Calculated properties

DFT (PBEsol) predicts that hexagonal wurtzite AlN ((0001) film at -3% biaxial strain) (remark: not checked against measurements) has a √(C33^D/ρ) of 11.57 km/s.

HSE06 hybrid DFT predicts that wurtzite GaN alloyed with Mg and Hf at 25% and 25% of the cation sites, respectively (stress-free, one quasi-random Ga24Mg12Hf12N48 cell) (remark: not checked against measurements) has a √(C33^D/ρ) of 5.87 km/s.

DFT-LDA gives Mg-doped wurtzite ZnO with Mg on 16.7% of cation sites ((0001) film at +3% biaxial strain, one quasi-random Zn40Mg8O48 cell) (remark: not checked against measurements) a √(C33^D/ρ) of 6.05 km/s.

DFT-LDA gives In-doped wurtzite AlN with In on 33.3% of cation sites ((0001) film at +2% biaxial strain, one quasi-random Al32In16N48 cell) (remark: not checked against measurements) a √(C33^D/ρ) of 8.04 km/s.

DFT (PBEsol) predicts that wurtzite ZnO alloyed with Li and In at 8.33% and 8.33% of the cation sites, respectively (stress-free, one quasi-random Zn40Li4In4O48 cell) (remark: not checked against measurements; the gap is narrow, which makes responses unsure) has a √(C33^D/ρ) of 5.62 km/s.

DFT-LDA predicts that wurtzite AlN with Sr on 8.33% of the cation sites and Si on 8.33% of the cation sites (stress-free, one quasi-random Al40Sr4Si4N48 cell) has a √(C33^D/ρ) of 9.90 km/s.

r2SCAN meta-GGA gives wurtzite GaN alloyed with Li and Zr at 2.08% and 4.17% of the cation sites, respectively (stress-free, one quasi-random Ga45Zr2LiN48 cell) (remark: not checked against measurements) a √(C33^D/ρ) of 7.81 km/s.

DFT (PBEsol) predicts that wurtzite AlN alloyed with Ca and Hf at 8.33% and 8.33% of the cation sites, respectively ((0001) film at -2% biaxial strain, one quasi-random Al40Ca4Hf4N48 cell) (remark: not checked against measurements) has a √(C33^D/ρ) of 8.96 km/s.

DFT-LDA predicts that wurtzite GaN with Sc on 33.3% of the cation sites (stress-free, one quasi-random Ga32Sc16N48 cell) (remark: not checked against measurements) has a √(C33^D/ρ) of 7.02 km/s.

DFT (PBEsol) predicts that wurtzite AlN with Ca on 8.33% of the cation sites and O on 8.33% of the anion sites (stress-free, one quasi-random Al44Ca4N44O4 cell) has a √(C33^D/ρ) of 10.03 km/s.

r2SCAN meta-GGA gives wurtzite AlN alloyed with B and La at 12.5% and 12.5% of the cation sites, respectively (stress-free, one quasi-random Al36B6La6N48 cell) a √(C33^D/ρ) of 8.88 km/s.

DFT (PBEsol) gives wurtzite GaN alloyed with Mg and Si at 25% and 25% of the cation sites, respectively (stress-free, one quasi-random Ga24Mg12Si12N48 cell) (remark: not checked against measurements) a √(C33^D/ρ) of 8.54 km/s.